Computed values

- TiSi$_3$C$_4$ in P3m1, uniaxial strain ε = +1.6% along [1$\bar{1}$00]: DFT-r2SCAN average transverse strain -0.272 %
- RbInSe in Cmcm, uniaxial strain ε = +2% along [010]: DFT-r2SCAN lowest optical phonon frequency at Γ (imaginary shown as negative) 44.53 cm⁻¹
- Rh2AgGa3 in P4/mmm: DFT-PBEsol lowest optical phonon frequency at Γ (imaginary shown as negative) 55.56 cm⁻¹, phonon resistivity ρ$_{ph}$ perpendicular to c at T = 300 K 35.24 μΩ-cm, ρ$_c$ (phonon-limited, 300 K) 26.22 μΩ-cm, λ 0.514, electron mean free path at 300 K 6.465 nm
- cubic BaOsO$_3$, P = 12 GPa: DFT-r2SCAN lowest optical phonon frequency at Γ (imaginary shown as negative) 141.5 cm⁻¹